Computed values

Calculations on NbMnRuIr [F-43m] ((111) biaxial strain, ε = -0.5%) with HSE06 yield a computed band gap of 0.00 eV.

Calculations on Zr2RuN3 [P-3m1] with rev-vdW-DF2 yield a computed band gap of 0.00 eV.

With HSE06, we obtain for Cd2Hg3S3Se2 [Imm2] a volume of 27.1 Å³ per atom.

With HSE06, we obtain for Ag3In2GaO6 [C2/m] a density of 7.200 g/cm³, a mean distance to the nearest neighbour of 2.059 Å, a lattice constant a of 5.531 Å, a lattice constant b of 9.586 Å, a lattice constant c of 6.521 Å and a β of the conventional cell of 106.4 °.

Calculations on Ti2Mo2C3 [C2/m] with HISS yield a density of states within about 0.2 eV of the Fermi level of 0.275 states/eV per atom.

With HSE06, we obtain for TaNbPd [P4/nmm] a density of states within about 0.4 eV of the Fermi level of 0.611 states/eV per atom.

Calculations on V2O [P-3m1] with HISS yield a computed band gap of 0.00 eV.

Calculations on InAl4N2As3 [I-4m2] with PBEsol yield a density of states within about 0.2 eV of the Fermi level of 0.128 states/eV per atom.

With PBEsol, we obtain for IrCu3 [Pmmm] a resistivity at 300 K of 9.8 μΩ cm.

Calculations on AlIn2N3 [Imm2] with PBEsol yield a bulk modulus of 155 GPa.

Calculations on MgCdHg2S4 [I-42m] with PBEsol (remark: doubtful) yield a mean electronic relative permittivity of 7.397 and a long-wavelength refractive index (mean over directions) of 2.720.

With AM05, we obtain for AgFeI4 [I-4] (remark: not the ground state; without LO-TO splitting) a top optical phonon of 239 cm⁻¹.